## CoPt9In2 (space group P4/mmm)
r²SCAN with spin–orbit coupling results
orbital moment per Co atom (M ∥ c): 0.052 Bohr magnetons
orbital contribution to the Co magnetic moment with spins oriented along the a axis: 0.048 Bohr magnetons

## In₃AuY₈ (space group P6₃mc, No. 186), 197Au Mössbauer spectrum
r2SCAN meta-GGA results
gold quadrupole splitting Δ: 1.64 mm/s
zz component of the Au electric-field-gradient tensor in its principal axis system: 15.4 ×10²¹ V/m²
EFG asymmetry (Au): 0.00